When orthorhombic Ag$_2$AuSn (Cmcm, #63) is calculated with r2SCAN+SOC (remark: doubtful: it includes the strain energy of another functional's geometry), the energy of formation is 0.0 eV/atom. We ran r2SCAN on TaWMo4RuIr (Pmm2) and found that its energy of formation is -0.1 eV/atom. We ran r2SCAN on FeCo6Pd2 (C2/m) and found that its energy of formation is 0.0 eV/atom. When tetragonal Ag$_4$HfSc (P4/mmm, #123) is calculated with r2SCAN, the energy of formation is -0.2 eV/atom. When Sr2Ag2In (C2/c) is calculated with r2SCAN+rVV10 (remark: doubtful: it includes the strain energy of another functional's geometry), the energy of formation is -0.4 eV/atom. We ran r2SCAN+D3(BJ)-ATM on cubic CaF$_6$He$_2$Zr (Fm$\bar{3}$m, #225) and found that its energy of formation is -3.3 eV/atom. We ran PET-MAD-S 1.6 (machine-learned potential) on Y2Al3S6 (C2) and found that its energy of formation is -1.5 eV/atom. When monoclinic ordered Cu$_2$SiSe$_{0.5}$S$_{2.5}$ (Cm, #8) is calculated with PET-OMAD-S (machine-learned potential), the energy of formation is -0.5 eV/atom. When monoclinic ordered Hf$_{1.5}$Zr$_{1.5}$Fe$_4$In (Cm, #8) is calculated with PBEsol, the energy of formation is -0.2 eV/atom. When Ta4Al5 (I4/mmm) is calculated with r2SCAN+SOC, the energy of formation is -0.3 eV/atom. We ran PBEsol on Mg4Si3GeP2As6 (P1) and found that its energy of formation is -0.3 eV/atom. When MnRuBi2P2 (Pm) is calculated with PBEsol (remark: doubtful: it relaxed to a cell whose proportions differ from the given one's by over 8%), the energy of formation is -0.1 eV/atom. When orthorhombic BiSc$_4$Te$_3$ (Cmmm, #65) is calculated with r2SCAN, the energy of formation is -1.2 eV/atom. When tetragonal Co$_2$Ge$_2$Pd (P4/mbm, #127) is calculated with PET-OMat-S (machine-learned potential), the energy of formation is -0.2 eV/atom. When monoclinic Hf$_2$Sb$_4$Ta$_3$ (Cm, #8) is calculated with PET-MAD-S 1.6 (machine-learned potential), the energy of formation is -0.3 eV/atom. We ran vdW-DF-cx on Bi2Si3O9 (P63/m) (remark: doubtful: it includes the strain energy of another functional's geometry) and found that its energy of formation is -2.4 eV/atom. When monoclinic Au$_2$Ni (C2/m, #12) is calculated with PBEsol, the energy of formation is 0.1 eV/atom. We ran LDA on cubic Y2O3 (Ia-3) (remark: doubtful: it includes the strain energy of another functional's geometry) and found that its energy of formation is -4.1 eV/atom. Experimentally, Y2O3 (Ia-3) has a formation enthalpy of -1905 kJ/mol, or -3.949 eV/atom (cubic, 298 K). When tetragonal Pd$_4$Ti (I4/m, #87) is calculated with HSE06 (remark: doubtful: it includes the strain energy of another functional's geometry), the energy of formation is -0.6 eV/atom. When Ta5Mo4 (I4/mmm) is calculated with MS0 (remark: doubtful: it includes the strain energy of another functional's geometry), the energy of formation is -0.2 eV/atom. When monoclinic cobalt digermanide (CoGe$_2$) (C2/m, #12) is calculated with r2SCAN+rVV10, the energy of formation is 0.0 eV/atom. We ran rev-vdW-DF2 on NbMoGe4 (C2/m) (remark: doubtful: it includes the strain energy of another functional's geometry) and found that its energy of formation is -0.2 eV/atom. When Na2AgCl3 (Immm) is calculated with PBEsol+D3(BJ) (remark: doubtful: it includes the strain energy of another functional's geometry), the energy of formation is -1.5 eV/atom. When monoclinic Pt$_6$SiY$_2$ (C2/m, #12) is calculated with OFR2 (remark: doubtful: it includes the strain energy of another functional's geometry), the energy of formation is -1.1 eV/atom. When monoclinic ordered In$_{0.5}$Ga$_{0.5}$AlS$_2$Se (Cm, #8) is calculated with LDA (remark: doubtful: it includes the strain energy of another functional's geometry), the energy of formation is -0.8 eV/atom. When rhombohedral ordered Hg$_{0.8}$Zn$_{0.2}$Se$_{0.4}$Te$_{0.6}$ (R3m, #160) is calculated with HSE06 (remark: doubtful: it includes the strain energy of another functional's geometry), the energy of formation is -0.3 eV/atom. When V3CrPt12 (Im-3m) is calculated with PBEsol, the energy of formation is -0.4 eV/atom. We ran rVV10 on tetragonal I$_2$O$_2$Sr$_2$Zn (I4/mmm, #139) and found that its energy of formation is -2.2 eV/atom. We ran PET-OMat-S (machine-learned potential) on Co2PdNi3 (C2/m) and found that its energy of formation is 0.0 eV/atom. We ran PET-MAD-S 1.6 (machine-learned potential) on orthorhombic F$_7$In$_2$K (Cmmm, #65) and found that its energy of formation is -2.9 eV/atom. When monoclinic AlAs$_3$Ga$_2$In$_3$N$_3$ (Cm, #8) is calculated with PBEsol, the energy of formation is -0.1 eV/atom. When orthorhombic OSiZr$_3$ (Cmcm, #63) is calculated with WC (remark: doubtful: it includes the strain energy of another functional's geometry), the energy of formation is -1.6 eV/atom.